{"compound": "NiAl (nickel monoaluminide)", "space_group": "Pm-3m", "system": "randomly placed interstitial C atoms, defect-to-lattice-site ratio 6.1:100, initialized at the site selected by a machine-learned force field", "method": "PBEsol", "remark": "the interstitials may not be on their most stable site; many interstitials left their starting site", "ΔE/interstitial, DFT-search starting site minus original starting site [eV]": -0.02}